First-principles data

1. Zr3InN2 [P63/mmc], neutral Zr-on-In antisite, 36-atom cell: DFT-HSE06 near-Fermi-level density of states (DOS, window half-width ≈ 0.4 eV) 0.329 states/eV per atom
2. Sr2TaNbO6 [P4/mmm], neutral Nb-on-Ta antisite, 40-atom cell: TM near-Fermi-level density of states (DOS, window half-width ≈ 0.4 eV) 0.256 states/eV per atom
3. RhPd4 [R-3m], neutral N at an interstitial site, 35-atom cell: DFT-HSE06 near-Fermi-level density of states (DOS, window half-width ≈ 0.4 eV) 1.163 states/eV per atom
4. TaZn2Ga4 [I4/mmm]: HISS near-Fermi-level density of states (DOS, window half-width ≈ 0.4 eV) 0.291 states/eV per atom
5. Cu4Ni2InSn [Imma]: SOGGA11 near-Fermi-level density of states (DOS, window half-width ≈ 0.4 eV) 0.449 states/eV per atom
6. Mn3Al2Si3 [P-1], P on the Si site (next to 1 Al and 6 Mn), 1 in 12: DFT-PBEsol near-Fermi-level density of states (DOS, window half-width ≈ 0.4 eV) 0.597 states/eV per atom, spin polarization P close to the Fermi level -40.22 %, net spin magnetisation per cell 9.87 Bohr magnetons, maximum spin magnetic moment on a single atom 1.124 Bohr magnetons
7. Ti3Ta3Ge4 [C2]: vdW-DF3-opt1 near-Fermi-level density of states (DOS, window half-width ≈ 0.4 eV) 0.406 states/eV per atom
8. V8Ni7Rh [Imm2]: DFT-PBEsol near-Fermi-level density of states (DOS, window half-width ≈ 0.4 eV) 1.238 states/eV per atom